DFT results

With PBE0-D3(BJ), we obtain for gaseous In(SH)3 an In-S bond length (central atom to ligand) of 2.378 angstrom, an intrinsic atomic orbital partial charge on the central indium of 0.73 e and a central-atom In charge from Bader charge analysis of 1.28 e.